Simulation summary

B3LYP predicts that HfZrO2STe (P21) (remark: doubtful: it includes the strain energy of another functional's geometry) has an energy of mixing ΔE_mix (reference states: Zr2O2STe and Hf2O2STe, both in space group P21) of 0.897 meV atom⁻¹.